{"compound": "amorphous-phase InGaZnO4", "system": "Zn atom (bonded to 4 O; 2.72 Å from the defect) at an O vacancy holding one H (charge -1; as H on metal; the missing O was bonded to 1 In, 1 Ga and 1 Zn; nearest metals Ga at 1.8 Å, Zn at 2.1 Å, In at 2.6 Å, Zn at 2.7 Å and Zn at 3.3 Å)", "method": "HSE06 on r2SCAN geometries", "remark": "such values missed their lab check; a learned potential made the glass; it may ionize in a larger cell; metals trap two of the electrons, and in HSE06 such forms are almost never as stable as charge +1; includes a lasting rearrangement of the glass; the sign means little, as η is near 1", "quadrupole coupling C_Q of ⁶⁷Zn [MHz]": -19.9}
{"compound": "F at the Cu/TiN coincidence phase boundary with (111) planes facing each other and N-terminated TiN", "system": "energetically preferred site, 0.66 nm² of interface per solute atom, 4:3 surface cells matched at 30°, mismatch strain of -2.4% and -2.4% taken up by TiN", "method": "r²SCAN", "remark": "an idealized interface, with no sites tried inside the TiN", "shortest F-Cu distance from the solute [Å]": 2.09, "shortest F-N distance from the solute [Å]": 2.70, "Bader charge of the F solute [e]": -0.75, "Voronoi volume of the F solute [Å³]": 11.1}
{"compound": "the reaction Si(CH3)3(N(C(CH3)(NCH(CH3)2))(CH(CH3)2))* → iPr-amd* + Si(CH3)3* on Co(0001)", "system": "iPr-amd: N,N'-diisopropylacetamidinate", "method": "RPBE//rev-vdW-DF2", "remark": "not checked against measurements", "reaction energy (each species adsorbed separately) [eV]": -0.17}
{"compound": "one manganese atom on an unsupported 1H-MoTe2 monolayer with a pair of tellurium vacancies stacked directly above one another in the two faces", "method": "r2SCAN+rVV10", "remark": "not checked against measurements; assumes that the spin changes freely; leaving the opening costs more", "barrier to pass through the sheet from its deepest site [eV]": 1.01}
{"compound": "Ru(0001), with a quarter layer of O in hcp hollows (2×2)", "system": "Br atom (bonded to 3 Ru of the surface; one of 2 alike) of reacted Br2 (split into 2 × Br (on Ru)), coverage 0.99 per nm²", "method": "r2SCAN+rVV10", "remark": "other products may be lower", "shortest bond length Br-Ru (to the surface) [Å]": 2.58, "longest bond length Br-Ru (to the surface) [Å]": 2.65, "height above the adsorbate-free surface's top heavy atom [Å]": 1.0}
{"compound": "diffusion of the Al self-interstitial in bulk CsCl-type IrAl", "method": "r²SCAN", "remark": "not checked against measurements", "migration barrier [eV]": 0.58}
{"compound": "CH3C(CH2)(CH3)N* → CH3C(CH3)N* + CH2* on Mo(110)", "method": "harmonic transition-state theory on RPBE//rev-vdW-DF2", "log10 of the forward rate constant in s⁻¹ (200 °C)": 7.7, "log10 of the forward rate constant in s⁻¹ (300 °C)": 8.7, "log10 of the forward rate constant in s⁻¹ (400 °C)": 9.5, "log10 of the backward rate constant in s⁻¹ (300 °C, per site at unit coverages)": 4.1}
{"compound": "dissociation of adsorbed B2 into 2 adsorbed B atoms on Ir(211)", "method": "RPBE//rev-vdW-DF2", "remark": "the saddle has no imaginary mode on a rigid slab; the barrier may be too low, as DFT didn't follow the whole path", "activation barrier from the adsorbed reactant [eV]": 0.23}
{"compound": "clean (100) surface of TiN", "system": "tetrakis(dimethylamido)hafnium adsorbed on a full inhibitor layer of acetic acid (bound by AcOH → C2H3O2* + ½ H2; 5.6 per nm²), less one molecule per cell,, A = 1.78 nm² per cell", "method": "transition-state theory on r2SCAN+rVV10", "remark": "not checked against measurements; its electronic state is in doubt; with estimated vibrations", "Arrhenius activation energy of molecular desorption (250 °C) [eV]": 1.10, "log10 of the prefactor of molecular desorption in s⁻¹ (250 °C)": 19.1, "log10 of the rate constant of molecular desorption in s⁻¹ (150 °C)": 5.9, "log10 of the rate constant of molecular desorption in s⁻¹ (250 °C)": 8.5, "log10 of the rate constant of molecular desorption in s⁻¹ (350 °C)": 10.2}
{"compound": "amorphous gallium-zinc oxide (1:5 Ga:Zn)", "system": "O vacancy holding one H (charge 0; as H on metal; the missing O was bonded to 1 Ga and 3 Zn; nearest metals Ga at 1.7 Å, Zn at 2.1 Å, Zn at 2.1 Å, Zn at 2.5 Å and Ga at 3.2 Å)", "method": "HSE06", "remark": "not checked against measurements; a learned potential made the glass", "energy relative to the mean of the two neighbouring charge states (positive if this form is never stable) [eV]": 1.44}
{"compound": "aqueous-phase complexation reaction Ti(OH)4(H2O)2 + C6H6O3 ⇌ Ti(C6H5O3)(OH)3(H2O) + 2 H2O", "system": "ligand, in any protonation state: maltolate", "method": "ωB97M-V/SMD//B3LYP-D4 with 12 explicit outer waters", "remark": "not checked against measurements, and ωB97M-V/SMD's mean absolute error on binding constants is 1.8 log units", "log10 of the equilibrium constant at 25 °C": 11.5, "standard Gibbs energy of reaction at 25 °C [kJ/mol]": -65.7}
{"compound": "tetragonal MoSi2", "space_group": "I4/mmm", "system": "free-standing (001) slab, 0.78 nm thick,, 6-atomic-layer slab, both surfaces Si-terminated, unrelaxed spacing of 1.29 Å to the subsurface Mo layer, T = 300 K, transport along [010]", "method": "r²SCAN", "remark": "not checked against measurements; very sensitive to the Fermi level", "ballistic conductance per width (Fermi level shifted by -0.2 eV) [G₀/nm]": 8.06, "ballistic conductance per width (Fermi level shifted by -0.1 eV) [G₀/nm]": 5.00, "ballistic conductance per width (Fermi level shifted by +0.1 eV) [G₀/nm]": 3.76, "ballistic conductance per width (Fermi level shifted by +0.2 eV) [G₀/nm]": 5.19}